Calculated properties

amorphous InGaZnO4 of low density (4.75 g/cm³), O atom (bonded to 2 Ga and 2 Zn; 3.78 Å from the defect) at interstitial H (charge +1; as a hydroxyl; nearest metals Ga at 2.4 Å, Ga at 2.6 Å, Zn at 2.7 Å, Zn at 2.9 Å and In at 3.2 Å)
functional: HSE06 on r²SCAN geometries
remark: such values missed their lab check; a learned potential made the glass
¹⁷O quadrupole coupling C_Q (eQV_zz/h): -3.25 MHz